Computed values

Calculations on a Ga atom (bonded to 4 O; 2.98 Å from the defect) at interstitial H (charge +1; as a hydroxyl; nearest metals Ga at 2.5 Å, Zn at 2.7 Å, In at 2.9 Å, Ga at 3.0 Å and In at 3.0 Å) in low-density amorphous InGaZnO4 (5.24 g/cm³) with r²SCAN (remark: such values missed their lab check; a learned potential made the glass) yield a ⁷¹Ga quadrupolar coupling constant C_Q of -21.9 MHz and a η_Q of 0.61.